Simulation summary

CrSc2MnO6 (P2_1/c) was studied in r2SCAN+U, where its elastic constant (C44) equals 98.9 GPa, its elastic constant (C55) equals 88.0 GPa, its elastic constant (C66) equals 111 GPa, its elastic constant (C15) equals 20.6 GPa, its elastic constant (C25) equals 8.6 GPa and its elastic constant (C35) equals 1.0 GPa.

WCoTeO6 (P2_12_12) was studied in r2SCAN+U+rVV10, where its elastic constant (C44) equals 17.1 GPa, its elastic constant (C55) equals 22.7 GPa and its elastic constant (C66) equals 52.1 GPa.

In3ZnMg2 (Cm) was studied in r2SCAN, where its elastic constant (C46) equals -3.4 GPa.

RhPt2MgO6 (Cmmm) was studied in r2SCAN, where its elastic constant (C44) equals 39.6 GPa, its elastic constant (C55) equals 70.8 GPa and its elastic constant (C66) equals 115 GPa.

Within r2SCAN+rVV10, Cs2Sc2ZrS6 (C2/m) is found to have an elastic constant (C46) of 7.6 GPa.

ZrBaSb2 (R-3m) was studied in r2SCAN+rVV10, where its elastic constant (C11) equals 87.7 GPa, its elastic constant (C12) equals 27.0 GPa, its elastic constant (C13) equals 43.0 GPa, its elastic constant (C33) equals 94.4 GPa, its elastic constant (C44) equals 46.5 GPa and its elastic constant (C14) equals 21.9 GPa.

Sc8Co2Sn (C2/m) was studied in r2SCAN (remark: elastically unstable), where its elastic constant (C11) equals 109 GPa, its elastic constant (C12) equals 47.5 GPa, its elastic constant (C13) equals 51.2 GPa, its elastic constant (C22) equals 126 GPa, its elastic constant (C23) equals 45.1 GPa and its elastic constant (C33) equals 97.0 GPa.

C12H7N2O7Pr (Cc) was studied in r2SCAN+rVV10, where its elastic constant (C44) equals 12.9 GPa, its elastic constant (C55) equals 18.3 GPa, its elastic constant (C66) equals 16.5 GPa, its elastic constant (C15) equals 21.0 GPa, its elastic constant (C25) equals -0.6 GPa and its elastic constant (C35) equals 2.2 GPa.

Hf2Zr6Co3Au (C222) was studied in r2SCAN, where its elastic constant (C11) equals 132 GPa, its elastic constant (C12) equals 72.8 GPa, its elastic constant (C13) equals 73.5 GPa, its elastic constant (C22) equals 185 GPa, its elastic constant (C23) equals 125 GPa and its elastic constant (C33) equals 169 GPa.

Within r2SCAN+rVV10, ordered LaSb0.25As0.5P0.25 (P2/m) is found to have an elastic constant (C11) of 121 GPa, an elastic constant (C12) of 36.2 GPa, an elastic constant (C13) of 48.7 GPa, an elastic constant (C22) of 121 GPa, an elastic constant (C23) of 48.8 GPa and an elastic constant (C33) of 109 GPa.

Within r2SCAN+U, WBiO4 (Cmcm) is found to have an elastic constant (C44) of 28.5 GPa, an elastic constant (C55) of 81.1 GPa and an elastic constant (C66) of 57.8 GPa.

AlRuMnTi (F-43m) was studied in r2SCAN, where its elastic constant (C11) equals 166 GPa, its elastic constant (C12) equals 119 GPa and its elastic constant (C44) equals 115 GPa.

Within r2SCAN, CuCo (P3m1) is found to have an elastic constant (C11) of 316 GPa, an elastic constant (C12) of 148 GPa, an elastic constant (C13) of 101 GPa, an elastic constant (C33) of 339 GPa, an elastic constant (C44) of 59.5 GPa and an elastic constant (C14) of -22.8 GPa.

Within r2SCAN, RhSr3O6 (C2/m) is found to have an elastic constant (C46) of -17.8 GPa.

AgCuK4Sb2 (C2/m) was studied in r2SCAN+rVV10, where its elastic constant (C44) equals 8.0 GPa, its elastic constant (C55) equals 21.6 GPa, its elastic constant (C66) equals 3.8 GPa, its elastic constant (C15) equals 0.2 GPa, its elastic constant (C25) equals -0.4 GPa and its elastic constant (C35) equals -1.3 GPa.

Cu6Y2Ba4O13 (Fmmm) was studied in r2SCAN, where its elastic constant (C44) equals 35.8 GPa, its elastic constant (C55) equals 32.2 GPa and its elastic constant (C66) equals 86.3 GPa.

Am (P63/mmc) was studied in r2SCAN, where its elastic constant (C11) equals 43.4 GPa, its elastic constant (C12) equals 20.3 GPa, its elastic constant (C13) equals 7.0 GPa, its elastic constant (C33) equals 49.0 GPa and its elastic constant (C44) equals 12.6 GPa.

Within r2SCAN+rVV10, C24H32FeN8O4 (P-1) is found to have an elastic constant (C11) of 47.8 GPa, an elastic constant (C12) of 5.1 GPa, an elastic constant (C13) of 38.0 GPa, an elastic constant (C22) of 25.5 GPa, an elastic constant (C23) of 3.4 GPa and an elastic constant (C33) of 59.1 GPa.

Within r2SCAN+rVV10, C32H20Cl4Cu2N2O8 (C2/m) is found to have an elastic constant (C44) of 1.6 GPa, an elastic constant (C55) of 7.7 GPa, an elastic constant (C66) of 4.2 GPa, an elastic constant (C15) of 3.1 GPa, an elastic constant (C25) of -1.9 GPa and an elastic constant (C35) of -10.0 GPa.

Within r2SCAN+rVV10, rock-salt CdTe is found to have an elastic constant (C11) of 99.4 GPa, an elastic constant (C12) of 36.2 GPa and an elastic constant (C44) of 18.9 GPa.

Within r2SCAN, AgCu4Sm (F-43m) is found to have an elastic constant (C11) of 174 GPa, an elastic constant (C12) of 86.9 GPa and an elastic constant (C44) of 36.7 GPa.

Ir2MnTa (P4/mmm) was studied in r2SCAN, where its elastic constant (C11) equals 342 GPa, its elastic constant (C12) equals 151 GPa, its elastic constant (C13) equals 217 GPa, its elastic constant (C33) equals 434 GPa, its elastic constant (C44) equals 145 GPa and its elastic constant (C66) equals 149 GPa.

Hg2CdS3 (Cmc21) was studied in r2SCAN+rVV10, where its elastic constant (C44) equals 12.0 GPa, its elastic constant (C55) equals 11.8 GPa and its elastic constant (C66) equals 13.2 GPa.

CdSeO4·H2O (P2_1/c) was studied in r2SCAN, where its elastic constant (C44) equals 28.6 GPa, its elastic constant (C55) equals 27.8 GPa, its elastic constant (C66) equals 13.0 GPa, its elastic constant (C15) equals 22.1 GPa, its elastic constant (C25) equals 2.3 GPa and its elastic constant (C35) equals 11.8 GPa.